Calculated properties

[PBEsol] orthorhombic Hf₄Nb₄AlIn [Cmmm, No. 65]: lowest ω_opt(Γ) (< 0 if imaginary) = 65.27 cm^-1
[PET-OMat-S (machine-learned potential)] BaMgS2 [Cmcm]: lowest ω_opt(Γ) (< 0 if imaginary) = -41.61 cm^-1
[PBEsol] trigonal BaTiNb₂O₈ [P3̄m1, No. 164], +1.5% uniaxial strain along [11-20]: lowest ω_opt(Γ) (< 0 if imaginary) = -42.43 cm^-1, mean electronic dielectric constant ε∞ = 4.222, n∞ (orientational average) = 2.055
[HSE06] tetragonal MgAl [P4/mmm, No. 123]: lowest ω_opt(Γ) (< 0 if imaginary) = 208.5 cm^-1
[r2SCAN+D3(BJ)] RbKAlF5 [Pmmm]: lowest ω_opt(Γ) (< 0 if imaginary) = 75.33 cm^-1, mean electronic dielectric constant ε∞ = 1.852, n∞ (orientational average) = 1.361
[r2SCAN+D3(BJ)-ATM] tetragonal LaBi₂O₄Br [P4/mmm, No. 123], -0.8% uniaxial strain along [100]: lowest ω_opt(Γ) (< 0 if imaginary) = 54.02 cm^-1, mean electronic dielectric constant ε∞ = 5.498, n∞ (orientational average) = 2.345
[PBEsol] tetragonal WRu₂Ga [P4/mmm, No. 123]: lowest ω_opt(Γ) (< 0 if imaginary) = 156.9 cm^-1
[HSE06] Hf2WGa3 [R-3m], on the lattice of Hf2WAl3: lowest ω_opt(Γ) (< 0 if imaginary) = 73.18 cm^-1
[r2SCAN] CuPt-ordered GaAlAs₂ [R3m, No. 160]: lowest ω_opt(Γ) (< 0 if imaginary) = 70.80 cm^-1, lattice thermal conductivity (κxx + κyy + κzz)/3 at room temperature = 43.04 W/m-K, lattice thermal conductivity perpendicular to the c axis at room temperature = 45.16 W/m-K, lattice contribution to the c-axis thermal conductivity at room temperature = 38.79 W/m-K, directionally averaged lattice thermal conductivity at room temperature without isotope scattering = 43.87 W/m-K; vs experimental value: Al0.5Ga0.5As (alloy, F-43m): thermal conductivity 11 W/(m K) (alloy)
[PBEsol] cubic Ni [Pm3̄n, No. 223]: lowest ω_opt(Γ) (< 0 if imaginary) = 81.50 cm^-1
[PBEsol] rhombohedral In₃Al₂P₂Sb₃ [R3m, No. 160], +3% biaxial strain in the (0001) plane: lowest ω_opt(Γ) (< 0 if imaginary) = 29.71 cm^-1
[optPBE-vdW] rhombohedral PtO₂ [R3̄m, No. 166]: lowest ω_opt(Γ) (< 0 if imaginary) = 485.7 cm^-1
[PBEsol] orthorhombic Zr₂Pb₂CGe₃ [Pmm2, No. 25]: lowest ω_opt(Γ) (< 0 if imaginary) = -104.3 cm^-1
[PBEsol] monoclinic Sr₂InSbO₆ [C2/m, No. 12]: lowest ω_opt(Γ) (< 0 if imaginary) = 77.91 cm^-1, mean electronic dielectric constant ε∞ = 4.380, n∞ (orientational average) = 2.093
[r2SCAN] monoclinic CaZnP [C2/m, No. 12], +2% uniaxial strain along [010]: lowest ω_opt(Γ) (< 0 if imaginary) = 120.7 cm^-1
[PBEsol] tetragonal zircon BiVO₄: lowest ω_opt(Γ) (< 0 if imaginary) = 70.17 cm^-1, mean electronic dielectric constant ε∞ = 5.794, n∞ (orientational average) = 2.407, refractive index difference ne − no = 0.364; vs experimental value: BiVO4 (phase not stated): refractive index 2.45 (at 670 nm, mean index)